compound	symmetry	functional	mean Bader charge (Y) [e]	mean Bader charge (Ir) [e]	mean Bader charge (Pd) [e]	mean Bader charge (Sn) [e]
Y3IrPd2Sn3	P-62m	r2SCAN	1.70	-1.61	-1.49	-0.17